Simulation summary

InGaTe<sub>2</sub> (R3m, #160) was studied in PBE+D3(BJ), where its enthalpy of formation equals -0.27 eV atom⁻¹.
Measurements on Cu2ZnSnSe4 (kesterite, I-4) find a band gap of 1.0 eV (approximate value). Within HSE06, Cu<sub>2</sub>ZnSnSe<sub>4</sub> (I-42m, #121) is found to have a calculated minimum vertical band gap of 0.605 eV.
α-PbO (P4/nmm, #129) was studied in LDA, where its largest normal-mode wavenumber at the simulation cell's Brillouin-zone center equals 423.6 cm^-1.
Within PBE, SnMoS<sub>2</sub>Se<sub>2</sub> (P3m1, #156) (remark: doubtful) is found to have a N(E) within ~0.2 eV of E<sub>F</sub> of 0.221 states/eV per atom.
When CdS (phase not stated) is measured, the electron mass is 0.2 m_e (isotropic). CdS (P63mc) was studied in LDA, where its m<sub>e</sub>* equals 0.10 m_0.
Within r2SCAN, ZnTe (P6<sub>4</sub>22, #181) (biaxially strained by +0.75% in the (0001) plane) is found to have a strain energy of 0.585 meV per atom and a ⟨σ<sub>∥</sub>⟩ (tension positive) of 0.689 GPa.
Within PBE, In3Al2As2Sb3 (Imm2) (-1% uniaxial strain along [001]) is found to have a longest In–neighbour distance in the first coordination sphere of 2.829 angstrom and an average Poisson strain of 0.332 %.
Measurements on Fe3Al (Fm-3m) at ambient pressure find a saturation moment per atom of 1.3 μB. D03 Fe<sub>3</sub>Al (at a pressure of 2.5 GPa) was studied in WC, where its net spin moment equals 1.41 μB per atom.
ordered InTe0.25Se0.25S0.5 (P3m1, No. 156) (+0.5% biaxial strain in the (0001) plane) was studied in PBE+D3(BJ), where its average volume per atom equals 29.6 Å³/atom.
LaPdBiSb (P4/nmm, #129) was studied in r2SCAN+SOC, where its calculated VBM–CBM gap equals 0.00 eV.
Within PBE, CsKPdBr4 (Pmmm) (remark: without LO-TO splitting) is found to have a top zone-centre optical mode of 237 cm^-1.
BaZnF2Cl2 (R-3m) was studied in PET-MAD-S 1.6+D3(BJ) (machine-learned potential) (remark: without LO-TO splitting), where its top zone-centre optical mode equals 442 cm^-1.